First-principles data

Ta₂MoO₈ in Cmm2; HSE06; theoretical smallest direct gap: 2.782 eV
In2GaAlS4 in I-4; HSE06; ρ: 3.755 g/cm³; average nearest-neighbor distance: 2.486 angstrom; lattice parameter a: 6.907 angstrom; unit-cell edge length c: 8.427 angstrom; average of the 2 shortest interatomic distances from the S site: 2.276 angstrom
HfRuCoSi in F-43m; HSE06; B0: 204 GPa
Mn6ZnGaSn4 in P6/mmm; r2SCAN (remark: doubtful); elastic stiffness c44: 36.19 GPa; Poisson's ratio (Voigt–Reuss–Hill average): 0.205; longitudinal wave velocity of the polycrystalline aggregate: 4.189 km/s; isotropic aggregate VS: 2.552 km/s; Debye temperature from elastic constants: 312.5 K